DFT results

Compound; Symmetry; Functional; Result
monoclinic La₂ZnIn₂; C2/m, #12; r²SCAN; "average net Bader charge per La atom 1.29 e; average net Bader charge per Zn atom -0.54 e; average net Bader charge per In atom -1.02 e"
Ca3Pt2P4; C2/m; r²SCAN; "average net Bader charge per Ca atom 1.45 e; average net Bader charge per Pt atom -0.97 e; average net Bader charge per P atom -0.60 e"
GeS; P21/m; r2SCAN+rVV10; "average net Bader charge per Ge atom 0.82 e; average net Bader charge per S atom -0.82 e"
cubic BaSr₆Ca; Pm-3, #200; r²SCAN; "average net Bader charge per Ba atom -0.04 e; average net Bader charge per Sr atom 0.19 e; average net Bader charge per Ca atom -1.08 e"
cubic Co₅RhS₈; F-43m, #216; r²SCAN; "average net Bader charge per Co atom 0.79 e; average net Bader charge per Rh atom 0.43 e; average net Bader charge per S atom -0.54 e"
orthorhombic AgSe₂O₅; Pbcn, #60; r²SCAN; "average net Bader charge per Ag atom 1.12 e; average net Bader charge per Se atom 2.07 e; average net Bader charge per O atom -1.05 e"
triclinic C₁₉H₁₆N₂O; P-1, #2; r2SCAN+rVV10; "average net Bader charge per C atom 0.15 e; average net Bader charge per H atom 0.06 e; average net Bader charge per O atom -1.22 e; average net Bader charge per N atom -1.27 e"
tetragonal SrPd₄Sn₂; P4₂/mnm, #136; r²SCAN; "average net Bader charge per Sr atom 1.38 e; average net Bader charge per Pd atom -0.50 e; average net Bader charge per Sn atom 0.31 e"